Calculated properties

| Compound | Space group | Method | Bulk modulus [GPa] | measured |
|---|---|---|---|---|
| tetragonal silver indium disulfide | - | r²SCAN | 59 | bulk modulus 54.1 GPa (chalcopyrite) |
| VTiCAs | No. 164 | r²SCAN | 199 | - |